Simulation summary

Task: estimate the PET-OMat-S (machine-learned potential) result for Sr2CuO2Cl2 (space group I4/mmm) (+1% uniaxial strain along [110]).
Answer: energy relative to the unstrained cell 0.741 meV/atom and uniaxial stress, positive in tension 1.287 GPa

Q: What does rev-vdW-DF2 give for Sb4Se3 (space group R-3m, #166) (biaxially strained by -3% in the (0001) plane)?
A: The energy relative to the unstrained cell is 12.68 meV/atom and the mean in-plane stress, positive in tension is -2.394 GPa.

Task: estimate the PET-MAD-S 1.6 (machine-learned potential) result for CdBe4S3Te2 (space group Imm2, #44) (sheared by +3.38% between the [001] and [100] axes).
Answer: energy relative to the unstrained cell 3.423 meV/atom and shear stress 1.632 GPa

Q: What does r²SCAN give for Sr2Sc2O5 (space group P4/mmm, #123) (biaxially strained by -2.25% in the (100) plane)?
A: The energy relative to the unstrained cell is 5.591 meV/atom and the mean in-plane stress, positive in tension is -3.145 GPa.

Q: What does MACE-MPA-0 (machine-learned potential) give for TiSiGe (space group Fdd2, #43) (+3% axial strain along [100] at fixed cross-section)?
A: The energy relative to the unstrained cell is 9.755 meV/atom and the uniaxial stress, positive in tension is 6.500 GPa.

Task: estimate the PET-OMAD-S (machine-learned potential) result for Cd4Mg3ZnS2Te6 (space group Cm, #8) (sheared by +1.5% between the [010] and [100] axes).
Answer: energy relative to the unstrained cell 0.268 meV/atom and shear stress 0.186 GPa

Q: What does r2SCAN+D3(BJ) give for C2H18CdN2O12S2 (space group P-1, #2) (biaxially strained by +1.6% in the (001) plane)?
A: The energy relative to the unstrained cell is 0.925 meV/atom and the mean in-plane stress, positive in tension is 0.964 GPa.

Task: estimate the MACE-MPA-0 (machine-learned potential) result for 4H-GeC (uniaxially strained by -3% along [0001]).
Answer: energy relative to the unstrained cell 12.52 meV/atom and uniaxial stress, positive in tension -10.92 GPa